Computed values

With DFT-r2SCAN, we obtain for YRuCu (Cmcm, no. 63) a real part of the dielectric function at 633 nm of -4.4 and an optical dielectric constant (imaginary part, 633 nm) of 20.
Calculations on Sc2Pd (Fd-3m, no. 227) with DFT-r2SCAN yield a real part of the dielectric function at 633 nm of 3.7 and an optical dielectric constant (imaginary part, 633 nm) of 18.
With DFT-r2SCAN, we obtain for LaAu2ZnSi (I-4m2, no. 119) a real part of the dielectric function at 633 nm of -2.9 and an optical dielectric constant (imaginary part, 633 nm) of 25.
With DFT-r2SCAN, we obtain for Zr3Fe2Zn3 (P-62m, no. 189) a real part of the dielectric function at 633 nm of -4.3 and an optical dielectric constant (imaginary part, 633 nm) of 21.